Formula	Space group	System	Functional	Remark	Result	experiment
Ge2S3	R-3	+2% uniaxial strain along [0001], other dimensions held	rVV10	-	lowest ω_opt(Γ) (< 0 if imaginary) 70.68 cm^-1	-
rhombohedral ScAs3Se6	#160	-	LDA	-	calculated band gap 0.5 eV	-
geikielite (magnesium titanate)	-	-4.5% [0001] uniaxial strain, lateral dimensions fixed	HSE06	-	calculated lowest direct bandgap 5.342 eV	unstrained MgTiO3 (R-3): band gap = 3.7 eV (298 K)
orthorhombic Mg3CdO4	#65	pressure: 10 GPa	r2SCAN	-	unit-cell parameter a 6.078 Å; b 8.558 Å; unit-cell parameter c 3.011 Å; density ρ 5.286 g cm⁻³; ⟨d_NN⟩ 2.090 Å; min. Cd–1NN distance 2.233 Å	-
MgGa2SnN4	Pmm2	-	PBEsol	without LO-TO splitting	ω_max(Γ) 677 cm^-1	-
Y2IrNi3	R-3m	-	AM05	-	mean atomic volume 15 Å3/atom	-
SrAg2Se2	P-3m1	-	HSE06	-	calculated band gap 1.5 eV	-
orthorhombic Ta5Pt3	#65	-	HSE06	-	calculated band gap 0.0 eV	-
Au3SF2	Immm	-	r2SCAN+D3(BJ)	-	mean atomic volume 17 Å3/atom	-
trigonal Cd3Hg3Se5Te	#156	-	Stillinger-Weber (force field)	-	modulus of rigidity (Hill average) 22.39 GPa; polycrystalline Young's modulus (Hill) 58.41 GPa; single-crystal elastic constant C11 79.71 GPa; single-crystal elastic constant C12 34.78 GPa; single-crystal elastic constant C13 32.92 GPa; single-crystal elastic constant C33 87.40 GPa	-
monoclinic AlPS2Se2	#5	-	PBEsol	doubtful	directionally averaged hole effective mass (harmonic mean) 0.755 m_0	-
LiAgAl2Te4	I-42m	-	PET-OMat-S (machine-learned potential)	-	ΔH_f -0.5 eV atom⁻¹	-
rhombohedral Sr3CaN2Br2	#166	-	SevenNet-0 (machine-learned potential)	-	mean atomic volume 24 Å3/atom	-
MgLi2SiTe4	I-42m	-	optB88-vdW	-	ΔH_f -0.7 eV atom⁻¹	-
tetragonal Li2CdI4	#111	-	rSCAN	-	calculated band gap 3.1 eV	-
rhombohedral BaBi2ZrO6	#148	pressure: 3 GPa	r2SCAN	-	lowest ω_opt(Γ) (< 0 if imaginary) 50.11 cm^-1; mean clamped-ion dielectric constant 4.799; polarization-averaged long-wavelength refractive index 2.191; optical birefringence (extraordinary minus ordinary) -0.047	-
monoclinic SrGe5Te6	#12	-	PBEsol	-	calculated lowest direct bandgap 0.752 eV	-
trigonal SrMgAg2Ga2	#164	-	r2SCAN+SOC	-	ΔH_f -0.3 eV atom⁻¹	-
monoclinic Mo4S7Se	#8	-	rev-vdW-DF2	doubtful	electron band mass 0.62 m_0	-
tetragonal ZrTiNi2Ge4	#99	-	r2SCAN+rVV10	-	ΔH_f -0.5 eV atom⁻¹	-
cubic MgZrIrGa	#216	-	SG4	-	calculated lowest direct bandgap 1.257 eV	-
monoclinic CdHgZn2TeSe3	#8	-	r2SCAN	-	ΔH_f -0.6 eV atom⁻¹	-
tetragonal LaNiPdAs2	#119	-	HISS	-	density of states within about 0.2 eV of the Fermi energy 0.251 states/eV per atom	-
orthorhombic TaVAl	#74	-	optPBE-vdW	-	density of states within about 0.2 eV of the Fermi energy 0.833 states/eV per atom	-